First-principles data

Zr3Pd3Sb4 (I-43d) (at 300 K) was studied in r²SCAN, where its ω at 50% κph accumulation equals 37 cm-1 and its ω at 90% κph accumulation equals 117 cm-1.
ZnRh2Te4 (Fd-3m, No. 227) (at a temperature of 600 K) was studied in r2SCAN+rVV10, where its ω at 50% κph accumulation equals 36 cm-1 and its ω at 90% κph accumulation equals 93 cm-1.
Within r²SCAN, Gd2W2O9 (P21/c) (at 600 K) is found to have an ω at 50% κph accumulation of 47 cm-1 and an ω at 90% κph accumulation of 228 cm-1.
Within r²SCAN, ZnAlON (Pca21, No. 29) (at a temperature of 600 K) is found to have an ω at 50% κph accumulation of 94 cm-1 and an ω at 90% κph accumulation of 325 cm-1.
Dy3WO6(BO3) (P63, No. 173) (at a temperature of 300 K) was studied in r²SCAN, where its ω at 50% κph accumulation equals 47 cm-1 and its ω at 90% κph accumulation equals 144 cm-1.
Within r2SCAN+rVV10, Sb2S3 (C2/m, No. 12) (at a temperature of 300 K) is found to have an ω at 50% κph accumulation of 35 cm-1 and an ω at 90% κph accumulation of 100 cm-1.
Within r2SCAN+U, Mn2CrO4 (C2/c) (at 600 K) is found to have an ω at 50% κph accumulation of 77 cm-1 and an ω at 90% κph accumulation of 227 cm-1.
Within r²SCAN, Cu2ZnSnS4 (I-4, No. 82) (at a temperature of 300 K) is found to have an ω at 50% κph accumulation of 37 cm-1 and an ω at 90% κph accumulation of 70 cm-1.
SrCaGe (Pnma, No. 62) (at a temperature of 600 K) was studied in r²SCAN, where its ω at 50% κph accumulation equals 45 cm-1 and its ω at 90% κph accumulation equals 110 cm-1.
La3MoO7 (P212121, No. 19) (at a temperature of 300 K) was studied in r2SCAN+U, where its ω at 50% κph accumulation equals 41 cm-1 and its ω at 90% κph accumulation equals 194 cm-1.
Within r²SCAN, LiMgAlF6 (P321, No. 150) (at a temperature of 600 K) is found to have an ω at 50% κph accumulation of 80 cm-1 and an ω at 90% κph accumulation of 212 cm-1.
SrB2C2 (I4/mcm, No. 140) (at a temperature of 300 K) was studied in r²SCAN, where its ω at 50% κph accumulation equals 224 cm-1 and its ω at 90% κph accumulation equals 623 cm-1.
Within r²SCAN, zincblende MgS (at a temperature of 300 K) is found to have an ω at 50% κph accumulation of 99 cm-1 and an ω at 90% κph accumulation of 174 cm-1.
Within r²SCAN, LiPdGaF6 (P-31c, No. 163) (at a temperature of 300 K) is found to have an ω at 50% κph accumulation of 59 cm-1 and an ω at 90% κph accumulation of 123 cm-1.
Within r2SCAN+U, NiRhAsO6 (P-31c, No. 163) (at a temperature of 600 K) is found to have an ω at 50% κph accumulation of 85 cm-1 and an ω at 90% κph accumulation of 213 cm-1.
Within r²SCAN, Rh2O3(II) (at a temperature of 300 K) is found to have an ω at 50% κph accumulation of 107 cm-1 and an ω at 90% κph accumulation of 204 cm-1.